With RPBE at r2SCAN's lattice, we obtain for a complex of strontium replacing hafnium and carbon replacing oxygen in ordered Hf0.5Zr0.5O2 (space group Pc, no. 7) (polar orthorhombic phase, alternating Hf and Zr (001) planes, -1 charge state, 3-fold coordinated O site, C1 symmetry) a d(C–O) at the defect of 1.474 Å.

Calculations on interstitial fluorine (F_i) diffusion in hexagonal Re (space group P63/mmc, no. 194) (highest-lying saddle-point configuration for fluorine migration in the [001] direction, 3-fold coordinated by rhenium) with r²SCAN yield a closest F-Re contact of 1.95 Å, a shortest distance from F to any Re site of the undistorted host lattice of 1.60 Å and a F hop length of 0.94 Å.

With optB88-vdW on rev-vdW-DF2 geometries, we obtain for an ordered monolayer of the carboxylic acid C11H5F17O2 (R-COOH → RCOO* + ½ H2, R = 1H,1H,2H,2H-perfluorodecyl) on clean Ir(111) (remark: this kind of calculation missed its lab check) a packing density with the lowest energy per molecule among 2.24, 2.62 and 3.14 of 3.14 molecules/nm².

Calculations on a free-standing 1.88 nm thick (101) film of Al3Hf (space group I4/mmm) (D022 structure, 21 atomic layers, both faces Al-terminated and cut 0.90 Å above the next Al layer) with RPBE on rescaled r2SCAN geometries (remark: partly reconstructed from the ideal cut) yield a Fermi-level DOS per atom of 0.297 states/(eV atom).

With HSE06 on r2SCAN geometries, we obtain for an O atom (bonded to 2 Ga and 1 Zn; 3.41 Å from the defect) at an O vacancy with one H 3.5 Å away (charge -1; as H on metal; the missing O was bonded to 3 In and 1 Zn; the metals nearest to the vacant site are Zn at 1.5 Å, Zn at 1.7 Å, Zn at 1.8 Å, Zn at 2.4 Å and Zn at 3.2 Å) in amorphous InGaZnO4 (remark: such values missed their lab check; a learned potential made the glass; metals trap two of the electrons, and in HSE06 such forms are almost never as stable as charge +1; includes a lasting rearrangement of the glass) a NQCC C_Q for ¹⁷O of 3.75 MHz.

With r²SCAN, we obtain for a complex of substitutional antimony and substitutional nitrogen in alpha-Ge (at the measured lattice, charge 0, atom: Sb with 3 Ge at 2.61 to 2.62 Å and 1 N at 3.13 Å, part of the defect) a Sb Bader charge q (ground state) of 0.03 e.

With rev-vdW-DF2 with spin-orbit coupling, we obtain for the bilayer of one GaSe-type AlTe layer on one polar α-In2Se3-type In2S3 layer (1×1 on 1×1 cells, the polar layer strained to fit, as the polar layer's dipole switches from away from GaSe-type AlTe to toward it) (remark: not checked against measurements; rough, as the gap is nearly or fully closed) a change in the mean electrostatic potential at GaSe-type AlTe's atoms relative to the polar layer's of 0.817 V.

With rev-vdW-DF2, we obtain for the band of the antisymmetric Si-N stretch of NH bonded to two Si (one mode per cell) at the reacting site after the step N-H* + SiPh(OMe)3 → N-SiPh(OMe)2* + MeOH on β-Si3N4(0001) surface terminated with 6.0 NH2 and 6.0 NH per nm² (1.5 nm² per periodic cell) (remark: the product may have lower forms) a mean length of the bonds involved in the stretch of 1.722 Å.

Calculations on polar orthorhombic (Pca21) Hf0.5Zr0.5O2 with Sr on 3.12% of the cation sites and compensating vacancies on 1.56% of the O sites ((111) film at +2% biaxial strain, one quasi-random Zr16Hf15SrO63 cell, uniform polarization reversal through the tetragonal structure) with r2SCAN+rVV10 (remark: the tetragonal structure is no minimum here, so the path may pass by others) yield a volume per cation site at the transition state of 34.17 Å³ and a theoretical bandgap energy (at the transition state) of 4.4 eV.

Calculations on the reaction O-H* + SnMe(NMe2)3 → O-Sn(NMe2)3* + CH4 (first ligand exchange) on α-cristobalite SiO2(101) with 4.9 single silanols per nm² (1.63 nm² cell) with HSE06-D3(BJ)//r2SCAN+rVV10 yield an E_LUMO − E_vac of the slab after reaction, with any gaseous byproduct removed of -1.15 eV.

Calculations on Al(CH3CH(CH2)CH3)3* + CuCl* → Al(CH3CH(CH2)CH3)3Cl* + Cu* on Al/Cu-terminated η2-CuAl(001), axes b < c < a with harmonic transition-state theory on RPBE//rev-vdW-DF2 (remark: a pose with a barely broken bond is lower; only an estimate, as no saddle converged) yield a log10 of the site-normalized forward rate constant in s⁻¹ at unit coverages, 200 °C of -10.8, a log10 of the site-normalized forward rate constant in s⁻¹ at unit coverages, 300 °C of -6.8 and a log10 of the site-normalized forward rate constant in s⁻¹ at unit coverages, 400 °C of -4.0.

With r2SCAN+rVV10, we obtain for aluminum-doped zinc blende ZnO, 12.5% of cation sites, with vacancy compensation on 6.25% of cation sites (0 GPa, Zn39Al6O48 quasirandom supercell, single configuration) (remark: not checked against measurements) an energy referenced to the wurtzite polymorph of 23.6 meV per formula unit.

With HSE06 on r2SCAN+rVV10 geometries, we obtain for wurtzite GaN with Ca on 16.7% of the cation sites and Sn on 16.7% of the cation sites (stress-free, one quasi-random Ga32Ca8Sn8N48 cell, uniform polarization reversal through the layered hexagonal structure) (remark: not checked against measurements) an activation barrier for ferroelectric switching of 330.8 meV per formula unit.

With ωB97M-V/SMD//B3LYP-D4, we obtain for the aqueous cleavage of the Si-O bond of Si(OH)2-O in the ring Si(OH)2O(SiH2O)3 (a cluster model of SiO2) by two HF (3 additional explicit water molecules, 1 M preassociated etchant, associative pathway) (remark: this method missed its lab check) an activation free energy at 25 °C (largest rise from the reactants or any earlier minimum) of 53.6 kJ/mol and a log₁₀(k_TST/s⁻¹) per bond (25 °C, [preassociated etchant] = 1 M) of 3.4.

Calculations on the (3 3 -2)-oriented surface of MoSi2 (C11b structure, unreconstructed, vicinal to (110), third lowest-energy step-edge termination in PBEsol at chemical potentials midway between the elemental limits, least-coordinated atom Mo (5 neighbours), 1 Si atom per period short of bulk and terraces) with RPBE on rescaled PBEsol geometries (remark: not checked against measurements) yield a work function Φ of 3.6 eV.

With GGA-PBEsol, we obtain for polar orthorhombic (Pca21) HfO2 with Sc on 3.12% of the cation sites and H on 1.56% of the anion sites (stress-free, single Hf31ScO63H special quasirandom structure, collective polarization reversal through the nonpolar tetragonal intermediate) (remark: not checked against measurements) an activation barrier for ferroelectric switching of 76.6 meV per formula unit, an end-point energy difference of the switching path (final minus initial) at fixed dopant arrangement of 2.8 meV per formula unit and a spontaneous polarisation along c, taken as half the switched charge of 53.2 μC cm⁻².

With HSE06 on r2SCAN geometries, we obtain for an In atom (bonded to 6 O; 2.62 Å from the defect) at an O vacancy with one H 2.1 Å away (charge -1; as H on metal; the missing O was bonded to 3 In; the metals nearest to the vacant site are In at 1.6 Å, In at 1.8 Å, In at 2.1 Å, In at 3.6 Å and In at 3.8 Å) in amorphous In2O3 (remark: such values missed their lab check, which had only other elements; a learned potential made the glass; it may ionize in a larger cell; metals trap two of the electrons, and in HSE06 such forms are almost never as stable as charge +1) a C_Q (e²qQ/h) of ¹¹⁵In of -286 MHz.

Calculations on the H2SO5-induced oxidation in water of the Si–Ge linkage in a SiH(GeH3)(OH)–GeH3 cluster representing SiGe (3 additional explicit water molecules, 1 M preassociated etchant, stepwise oxidation) with PBE0-D3(BJ)/SMD//B3LYP-D4 (remark: this method missed its lab check) yield a ΔG of the product complex vs. separated reactants (25 °C) of -433.3 kJ/mol.

With r2SCAN+rVV10, we obtain for the etch step *SnBr + HBr(g) → *SnBr-Br + H (on 1 O) (HBr splitting its H-Br bond; once the site has reacted with 1 HBr) on pristine rutile SnO2(110) (A_cell = 1.29 nm²) (remark: sensitive to the slab's thickness; the saddle covers only a later part of the step) a barrier ZPE correction (referenced to the adsorbed initial state) of -0.03 eV and a change in zero-point energy from the separated reactants to the transition state of 0.02 eV.

Calculations on an O atom (bonded to 1 In, 1 Ga and 1 Zn; 2.54 Å from the defect) at interstitial H (charge -1; as H on metal; nearest metals Zn at 1.6 Å, In at 2.2 Å, Zn at 2.6 Å, Ga at 2.7 Å and Ga at 3.1 Å) in amorphous 1:3:6 indium-gallium-zinc oxide with r²SCAN (remark: such values missed their lab check; a learned potential made the glass; usually not the lowest form at this charge; includes a lasting rearrangement of the glass) yield a NQCC C_Q for ¹⁷O of 5.53 MHz and an EFG asymmetry parameter η of 0.73.

Calculations on N on O's site next to a vacancy of Zn in wurtzite ZnO (space group P63mc) (net spin 2 μB at charge -1 and 1 μB at charge -2) with DD-r2SCAN (remark: one charge is never the lowest (negative U); such barriers missed their lab check, and real ones can be far lower) yield a height of the crossing point above the initial-state minimum in the configuration coordinate diagram, electron capture at q = -1 of 0.03 eV, a Marcus barrier for electron capture in charge state -1 of 0.08 eV and a Marcus activation energy for hole capture by the defect in charge state -2 of 0.28 eV.

Calculations on a complex of a vacant nitrogen site and silicon replacing aluminum in wurtzite AlN (space group P63mc, no. 186) (total magnetic moment 1 μB for q = +1 and 0 μB for q = 0) with r²SCAN (remark: such values missed their lab check) yield an E(q = +1, Req of q = 0) − E(q = +1, Req of q = +1) of 0.81 eV, a Huang–Rhys factor on the q = +1 potential energy surface, starting from the q = 0 structure of 16, an effective vibrational energy ħΩ of the charge +1 state along the +1/0 configuration coordinate of 43 meV, an E(q = 0, Req of q = +1) − E(q = 0, Req of q = 0) of 0.76 eV, a Huang–Rhys factor on the q = 0 potential energy surface, starting from the q = +1 structure of 14 and an effective vibrational energy ħΩ of the charge 0 state along the +1/0 configuration coordinate of 45 meV.

Calculations on a regular Si-Ge bond near the interface of SiO2 on Ge(001) (0.2 Å into the amorphous SiO2 from interface 2, total charge 0, reaction: Si-Ge + HF → Si-F + H-Ge) with HSE06 + transition-state theory with a kT/h prefactor (remark: one path at one site in one model; an end point may not be fully relaxed; more than one step, with one saddle converged; not checked against measurements) yield a log10 k_−1 (k_−1 in s⁻¹, reverse step, ZPE-corrected) at 125 °C of -9.0 and a log10 k_−1 (k_−1 in s⁻¹, reverse step, ZPE-corrected) at 400 °C of 0.2.

With GGA-PBEsol, we obtain for polar orthorhombic (Pca21) HfO2 with Gd on 12.5% of the cation sites and F on 6.25% of the anion sites (at zero stress, single quasirandom Hf28Gd4O60F4 supercell without domain walls, tensor axes: 1 long axis, 3 along P (P = 0 in fluorite)) (remark: not checked against measurements) a C11 of 367 GPa, a C22 of 368 GPa, a C33 of 364 GPa, a C23 of 131 GPa, a C13 of 121 GPa and a C12 of 147 GPa.

Calculations on oxygen interstitial (O_i) in amorphous In-Zn oxide with In:Zn = 5:1 (site where the defect resides as a peroxide in charge state 0, first O coordinated by In (2.13, 2.21 Å), second O by In (2.14, 2.33, 2.63 Å), Fermi level at the conduction band minimum, relative to ½O2) with r²SCAN (remark: a learned potential made the glass; not checked against measurements, and a related check on crystals missed; one site in one model; includes a lasting rearrangement of the glass) yield a formation energy at charge -2 of 0.20 eV.

Calculations on the vapor-phase ligand metathesis of WHCl4 with BH3 giving WH2Cl3 and BH2Cl with ωB97M-V//ωB97X-D3(BJ) (remark: not checked against measurements; a structure keeps a stray imaginary mode; strong spin-orbit coupling is left out) yield a heat of reaction ΔH at 298 K of -27.5 kJ/mol, a molar Gibbs energy change on reaction at 100 °C and a pressure of 1 bar of -37.6 kJ/mol, a molar Gibbs energy change on reaction at 200 °C and a pressure of 1 bar of -40.3 kJ/mol, a molar Gibbs energy change on reaction at 300 °C and a pressure of 1 bar of -42.9 kJ/mol and a molar Gibbs energy change on reaction at 400 °C and a pressure of 1 bar of -45.5 kJ/mol.

With PW6B95-D3(BJ)//ωB97X-D3(BJ), we obtain for the reaction of SiH2IOCH3 with CH3OH to form SiH2(OCH3)2 and HI in the gas phase a heat of reaction ΔH at 298 K of -23.0 kJ/mol.

Calculations on a V_O carrying 2 extra H atoms near the Al2O3/GaN(0001) heterointerface (0.8 Å into amorphous Al2O3 from interface 1 (Ga face, (0001), of GaN)) with HSE (remark: one site in one model; not checked against measurements) yield a binding energy (positive if bound) relative to 2 separate atoms of interstitial H 5.1 Å into the amorphous Al2O3 (Fermi level at the CBM of GaN) of 0.67 eV.

Calculations on manganese replacing titanium in tetragonal SrTiO3 (charge -1, spin 2, about C1 symmetry, nucleus: Mn with 6 O at 1.92 to 2.10 Å, part of the defect and with the most spin) with HSE (remark: some of the distortion may be the host's own) yield a spin density integrated over the atom's Voronoi cell of 3.694 electrons, a s-projected spin magnetization within the atom's PAW sphere of 0.020 electrons, a local p-channel spin population (PAW-sphere projection) of 0.026 electrons and an integrated d spin density inside the atomic PAW sphere of 3.644 electrons.

Calculations on hydrogen interstitial (H_i) in amorphous In-La oxide with In:La = 5:1 (q = +1, O–H group with O–In = 2.16, 2.51 Å, O–La = 2.94 Å, H···O = 1.93 Å to the next O) with r²SCAN (remark: a learned potential made the glass; this method's wavenumbers just missed their lab check) yield a ν_O-H (harmonic) of 3462 cm^-1, an O–H distance of 0.979 Å and a Bader atomic charge of H of 0.58 e.

Calculations on a C atom (bonded to 2 C and O) of intact adsorbed phenol on bare Si(100), with buckled dimers (p(2×2)) (coverage 0.85 per nm²) with PBEsol ΔSCF on r2SCAN+rVV10 geometries (remark: not checked against measurements; less sure, as electrons probably drifted into a level that the hole pulls down) yield a core-level C 1s binding-energy shift (relative to C bonded to O and 2 C in gaseous phenol) of -1.32 eV.

Calculations on an Sb atom inserted into amorphous Si3N4 (net charge -1, Fermi energy at midgap, cell average over ground-state sites) with PBEsol on r2SCAN geometries (remark: not checked against measurements; a learned potential made the glass; the guest binds to a flaw of the glass in some cells; this method may prefer other sites) yield a dissolution energy relative to bulk Sb of 2.82 eV and an E_sol (ref. free Sb atom) of -0.28 eV.